Computed values

We ran HSE06 on aluminum at a substitutional site complexed with aluminum at a substitutional site in diamond cubic elemental silicon in Fd-3m, cubic (ground-state structure at each charge state q) and found that its change in formation energy at a hydrostatic volume change of -1.5% (charge 0) is 113 meV, its change in formation energy at a hydrostatic volume change of +1.5% (charge 0) is -114 meV, its change in formation energy at -2% biaxial strain in the (001) plane in the most favourable orientation (charge 0) is 112 meV, its change in formation energy at +2% biaxial strain in the (001) plane in the most favourable orientation (charge 0) is -239 meV, its change in formation energy at -1% strain under uniaxial stress along [110] in the most favourable orientation (charge 0) is -17 meV and its change in formation energy at +1% strain under uniaxial stress along [110] in the most favourable orientation (charge 0) is -89 meV.
We ran HSE06 on an oxygen vacancy in rock salt magnesium monoxide (ground-state structure at each charge state q) (remark: the supercell may bias an open shell's anisotropy; not checked against measurements) and found that its change in formation energy at a hydrostatic volume change of -1.5% (charge +1, Fermi level at the valence band top) is 38 meV, its change in formation energy at a hydrostatic volume change of +1.5% (charge +1, Fermi level at the valence band top) is -41 meV, its change in formation energy at -2% biaxial strain in the (001) plane (charge +1, Fermi level at the valence band top) is 110 meV, its change in formation energy at +2% biaxial strain in the (001) plane (charge +1, Fermi level at the valence band top) is -54 meV, its change in formation energy at -1% strain under uniaxial stress along [110] (charge +1, Fermi level at the valence band top) is 48 meV and its change in formation energy at +1% strain under uniaxial stress along [110] (charge +1, Fermi level at the valence band top) is 26 meV.
When an interstitial gold atom in 4H-carborundum in P6_3mc, hexagonal (ground-state structure at each charge state q) is calculated with HSE06 (remark: not checked against measurements), the change in formation energy at a hydrostatic volume change of -1.5% (charge -1, Fermi level at the valence band top) is 461 meV, the change in formation energy at a hydrostatic volume change of +1.5% (charge -1, Fermi level at the valence band top) is -448 meV, the change in formation energy at -2% biaxial strain in the (001) plane (charge -1, Fermi level at the valence band top) is 818 meV, the change in formation energy at +2% biaxial strain in the (001) plane (charge -1, Fermi level at the valence band top) is -1012 meV, the change in formation energy at -1% strain under uniaxial stress along [100] in the most favourable orientation (charge -1, Fermi level at the valence band top) is 106 meV and the change in formation energy at +1% strain under uniaxial stress along [100] in the most favourable orientation (charge -1, Fermi level at the valence band top) is -225 meV.
When germanium incorporated on the aluminum sublattice complexed with an aluminum vacancy in wurtzite aluminium nitride in P6_3mc, hexagonal (ground-state structure at each charge state q) is calculated with HSE06 (remark: not checked against measurements), the change in formation energy at a hydrostatic volume change of -1.5% (charge 0) is 70 meV, the change in formation energy at a hydrostatic volume change of +1.5% (charge 0) is -83 meV, the change in formation energy at -2% biaxial strain in the (001) plane (charge 0) is 128 meV, the change in formation energy at +2% biaxial strain in the (001) plane (charge 0) is -230 meV, the change in formation energy at -1% strain under uniaxial stress along [100] in the most favourable orientation (charge 0) is 8 meV and the change in formation energy at +1% strain under uniaxial stress along [100] in the most favourable orientation (charge 0) is -57 meV.